According to DFT-r2SCAN, SbNOF6 (R3) has a net magnetization of 0.00 μB/atom. At the DFT-HSE06 level, LuZnF$_5$ (I$\bar{4}$m2) shows a net magnetization of 0.00 μB/atom. According to DFT-r2SCAN, CaB2O4 (P63) has a net magnetization of 0.00 μB/atom. According to DFT-r2SCAN, Li8GdAg (P4/mmm) has a net magnetization of 0.00 μB/atom. According to DFT-HSE06, BaSrMo2O8 (C2/c) has a net magnetization of 0.00 μB/atom. According to DFT-r2SCAN, Co2Ni7H (P-31m) has a net magnetization of 0.84 μB/atom. According to DFT-PBEsol, PaPtGa (P$\bar{6}$2m) has a net magnetization of 0.13 μB/atom. At the DFT-r2SCAN level, MgCoGa$_2$ (Cmcm) shows a net magnetization of 0.00 μB/atom. According to DFT-r2SCAN, ScPt$_2$In (Fm$\bar{3}$m) has a net magnetization of 0.00 μB/atom. At the r²SCAN+rVV10 level, CsLiCd$_2$Te$_3$ (P222$_1$) shows a net magnetization of 0.00 μB/atom. According to DFT-r2SCAN, Li$_4$Ti$_3$O$_8$ (F222) has a net magnetization of 0.00 μB/atom. According to r²SCAN+U, CsFeF$_3$ (C2/c) has a net magnetization of 0.27 μB/atom. When CsFeF3 (6H, P63/mmc) is measured, the saturation moment per atom is 0.28 μB. At the r²SCAN+D4 level, ZrSiO$_4$ (I4$_1$/amd) shows a net magnetization of 0.00 μB/atom. At the r²SCAN+U level, SrFe$_2$O$_4$ (Cmmm) shows a net magnetization of 0.00 μB/atom. At the r²SCAN+rVV10 level, KPtTl$_2$ (R$\bar{3}$m) shows a net magnetization of 0.00 μB/atom. According to DFT-r2SCAN, Er$_2$HgSb$_2$ (P4/nmm) (remark: 4f moments left out) has a net magnetization of 0.00 μB/atom. According to r²SCAN+U, Na$_2$LaFeO$_6$ (P2$_1$/m) (remark: the magnetic order is undecided) has a net magnetization of 0.50 μB/atom. According to DFT-r2SCAN, LiEu2In (Fm-3m) has a net magnetization of 0.00 μB/atom. At the DFT-r2SCAN level, ThSnF$_6$ (P2) shows a net magnetization of 0.00 μB/atom. At the DFT-r2SCAN level, Nb2Ni3Al (P63/mmc) shows a net magnetization of 0.42 μB/atom. According to DFT-PBE, ScHfTi (P$\bar{6}$m2) has a net magnetization of 0.00 μB/atom. At the DFT-r2SCAN level, MnPtO$_4$ (Fdd2) shows a net magnetization of 0.00 μB/atom. According to DFT-r2SCAN, Ba$_2$AgAuBi$_2$ (P$\bar{6}$m2) has a net magnetization of 0.00 μB/atom. According to DFT-HSE06, Rb$_3$CuC$_4$ (I4/mmm) has a net magnetization of 0.00 μB/atom. According to DFT-r2SCAN, Na$_6$O$_2$Se (Fm$\bar{3}$m) has a net magnetization of 0.00 μB/atom. At the DFT-r2SCAN level, CaGeSe$_2$ (R$\bar{3}$m) shows a net magnetization of 0.00 μB/atom. According to DFT-r2SCAN, Y$_2$Mn$_2$Fe$_{15}$ (R$\bar{3}$m) has a net magnetization of 2.35 μB/atom. At the DFT-r2SCAN level, antiferroelectric NaCN shows a net magnetization of 0.00 μB/atom. According to DFT-PBE, Ta$_2$NbSiB (Cmmm) has a net magnetization of 0.00 μB/atom. At the DFT-r2SCAN level, Ba2MgO3 (Cmc21) shows a net magnetization of 0.00 μB/atom. At the DFT-r2SCAN level, Ba$_2$LuNbO$_6$ (P2$_1$/c) shows a net magnetization of 0.00 μB/atom. According to DFT-PBEsol, LiHgBO3 (P-1) has a net magnetization of 0.00 μB/atom.